DFT results

r2SCAN with HSE06 band edges predicts that the ScNi$_{2}$Ga/Ga$_{2}$AsSb(110) contact (remark: this method failed its lab check) has a Schottky barrier to the conduction band of -0.11 eV and a Schottky barrier to the valence band of 0.52 eV. r2SCAN+rVV10 predicts that a film of LaSn$_{3}$(111) on CeO$_{2}$(111) (remark: this method failed a lab check: work of separation) has an ideal work of separation of 1.17 J/m². r2SCAN+rVV10 predicts that a film of AlSb(110) on Mg$_{3}$NF$_{3}$(100) has an ideal work of separation of 0.74 J/m², a shortest nearest-neighbour distance across the interface of 1.97 Å and an interfacial dipole energy of 2.06 eV. r2SCAN+rVV10 gives W(110) deposited on Mg-terminated cubic perovskite-structured KMgF$_{3}$(001) (remark: this method failed a lab check: a work of adhesion's change between two substrates) an ideal work of separation of 0.57 J/m², an adhesion energy W$_{ad}$ (capped at twice the metal's surface energy) of 0.57 J/m² and a contact angle of 149 degrees. r2SCAN+rVV10 predicts that Mo(110) on CaF2(111) (fluorite structure) has an interface spacing of 2.39 Å. r2SCAN with HSE06 band edges gives the TiS/GaN(0001) contact (remark: this method failed its lab check) a Schottky barrier to the conduction band of 0.09 eV and a Schottky barrier to the valence band of 3.06 eV. r2SCAN with HSE06 band edges gives the TiFe$_{2}$/4H-SiC(0001) contact (remark: this method failed its lab check) a Schottky barrier to the conduction band of 1.27 eV and a Schottky barrier to the valence band of 1.86 eV. r2SCAN+rVV10 predicts that a film of Ru(0001) on CoPt(101) has an ideal work of separation of 4.96 J/m², a shortest nearest-neighbour distance across the interface of 2.64 Å and a contact potential difference of 0.07 eV. r2SCAN with HSE06 band edges gives the PtSi/AlGaSb$_{2}$(110) contact (remark: this method failed a lab check: a barrier's change between two contacts on one III–V crystal; this method failed a lab check: a barrier's change between two nitrides or other such compounds on Si or Ge) a Schottky barrier to the conduction band of 0.43 eV and a Schottky barrier to the valence band of 0.42 eV. HSE06 hybrid DFT predicts that NiSi$_{2}$(111)/Si(111) interface (type A) with interstitial F (1.95×10¹⁴ per cm²) (remark: another sort of site lies lower; a nearly equal site gives another shift; this method puts another site lower; a lone dopant may differ; an idealized interface; the same calculation in r2SCAN failed its lab check) has an E$_{seg}$ (from bulk Si) of -0.39 eV, an E$_{seg}$ (relative to bulk NiSi$_{2}$) of -1.56 eV, a site energy inside NiSi$_{2}$ with respect to that inside Si of 1.17 eV and a change in the conduction-band Schottky barrier with dopant segregation (doped − undoped) of 0.01 eV. r2SCAN+rVV10 predicts that a film of ScAlO$_{3}$(100) on InP(110) has an ideal work of separation of 0.61 J/m², a shortest nearest-neighbour distance across the interface of 1.69 Å and an interfacial dipole energy of -0.88 eV. r2SCAN+rVV10 with HSE06 band edges predicts that CaMg$_{2}$N$_{2}$(0001)/AgGaTe$_{2}$(101) has a valence band offset ΔE$_{v}$ (positive if lower in AgGaTe$_{2}$) of 0.17 eV and a conduction band offset ΔE$_{c}$ (positive if lower in AgGaTe$_{2}$) of 2.42 eV. r2SCAN+rVV10 predicts that a film of Ni(100) on ZrB$_{12}$(100) has an ideal work of separation of 4.41 J/m², a shortest nearest-neighbour distance across the interface of 2.04 Å and a contact potential difference of 1.11 eV. r2SCAN with HSE06 band edges gives largely disordered Zr3Au on amorphous HfO2 with 7 O/nm² between them (remark: a learned potential made the glass; doubtful) a Schottky barrier to the valence band of 4.372 eV. r2SCAN meta-GGA predicts that ZrC on AlGaN2(10-10) has an interface energy per unit area of 2.03 J/m². r2SCAN+rVV10 with HSE06 band edges predicts that BP(110)/Ag$_{2}$MoO$_{4}$(110) has a valence band offset ΔE$_{v}$ (positive if lower in Ag$_{2}$MoO$_{4}$) of 1.21 eV and a conduction band offset ΔE$_{c}$ (positive if lower in Ag$_{2}$MoO$_{4}$) of -0.34 eV. r2SCAN meta-GGA predicts that a film of crystalline ReZr on amorphous Al$_{2}$O$_{3}$, interfacial oxygen 2 nm⁻² (remark: a learned potential made the glass) has a Φ$_{m}$ of the separated electrode of 3.704 eV and a work of separation with slabs frozen at the interface geometry of 3.312 J/m². r2SCAN+rVV10 predicts that a film of δ-NbN(100) on GeSb$_{2}$Te$_{4}$(0001) (remark: this method failed a lab check: work of separation) has an ideal work of separation of 0.70 J/m². r2SCAN with HSE06 band edges predicts that the Au/AlGaAs$_{2}$(001) contact (remark: this method failed a lab check: a barrier's change between two contacts on one III–V crystal; this method failed a lab check: a barrier's change between two nitrides or other such compounds on Si or Ge) has a Schottky barrier to the conduction band of 1.14 eV and a Schottky barrier to the valence band of 0.60 eV. r2SCAN+rVV10 with HSE06 band edges predicts that TaRuSb(110)/tetragonal HfO$_{2}$(100) has a valence band offset ΔE$_{v}$ (positive if lower in HfO$_{2}$) of 3.81 eV and a conduction band offset ΔE$_{c}$ (positive if lower in HfO$_{2}$) of -1.25 eV. r2SCAN+rVV10 predicts that P63/mmc Tb(10-10) on Pbca HfO2(010) (remark: this method failed a lab check: work of separation) has an ideal work of separation of 2.37 J/m². a dielectric-dependent hybrid+SOC gives the interface of Sr$_{0.5}$Pb$_{0.5}$Hf$_{0.75}$Sn$_{0.25}$O$_{3}$ with PbZr$_{0.25}$Hf$_{0.75}$O$_{3}$, pseudomorphic on SrHf$_{0.75}$Ti$_{0.25}$O$_{3}$(001) a valence band offset ΔE$_{v}$ (positive if lower in PbZr$_{0.25}$Hf$_{0.75}$O$_{3}$) of -0.031 eV, a theoretical bandgap of Sr$_{0.5}$Pb$_{0.5}$Hf$_{0.75}$Sn$_{0.25}$O$_{3}$ of 4.262 eV and a theoretical bandgap of PbZr$_{0.25}$Hf$_{0.75}$O$_{3}$ of 2.945 eV. r2SCAN+rVV10 with HSE06 band edges gives a Ni$_{3}$Se$_{2}$(10$\bar{1}$1) contact to La$_{4}$O$_{4}$Se$_{3}$(100) (remark: this method failed a lab check: a barrier's change between two metals on one substrate) a Schottky barrier to the conduction band of 0.61 eV and a Schottky barrier to the valence band of 1.62 eV. r2SCAN+rVV10 with HSE06 band edges gives Sb(0001) deposited on SiC(10$\bar{1}$0) (4H type) a Schottky barrier to the conduction band of 1.63 eV. r2SCAN+rVV10 gives P-3m1 La2O3(0001) on Im-3m Nb(111) (remark: this method missed its lab check) an optical dielectric constant of the film along the surface normal of 4.42. r2SCAN+rVV10 predicts that the Co(0001)–WSi$_{2}$N$_{4}$ monolayer interface has an unrelaxed interfacial cleavage energy of 0.467 J/m², an interface distance d of 3.11 Å, a WF of the contact of 5.012 eV and a vacuum level change (sheet-covered minus bare surface) of -1.154 eV. r2SCAN with HSE06 band edges predicts that HfSi on Si(001), with segregated Te (remark: this method failed its lab check) has a Schottky barrier to the conduction band of 0.42 eV and a Schottky barrier to the valence band of 0.70 eV. r2SCAN+rVV10 predicts that a film of Sr$_{2}$In$_{2}$O$_{5}$(100) on orthorhombic SrZrO$_{3}$(010) has an ideal work of separation of 1.80 J/m², a shortest nearest-neighbour distance across the interface of 2.00 Å and an interfacial dipole energy of 0.30 eV. r2SCAN+rVV10 predicts that a film of AlB2-type YSi$_{2}$(10$\bar{1}$1) on LaFeO$_{3}$(100) (remark: this method failed a lab check: work of separation) has an ideal work of separation of 1.57 J/m². a dielectric-dependent hybrid+SOC predicts that the interface of β-AlGaO$_{3}$ with β-Al$_{1.25}$Ga$_{0.75}$O$_{3}$, pseudomorphic on β-Al$_{0.5}$Ga$_{1.5}$O$_{3}$(010) (remark: this method failed a lab check: barrier for holes) has a valence band offset ΔE$_{v}$ (positive if lower in β-Al$_{1.25}$Ga$_{0.75}$O$_{3}$) of 0.069 eV. r2SCAN+rVV10 predicts that a film of Co$_{2}$FeAl(110) on CaCrO$_{4}$(101) has a shortest nearest-neighbour distance across the interface of 1.82 Å and an interfacial dipole energy of -1.58 eV. r2SCAN meta-GGA gives crystalline Ta3YN4 on amorphous Al2O3 with 7 O/nm² between them (remark: a learned potential made the glass; this method failed its lab check) an EWF of 4.768 eV.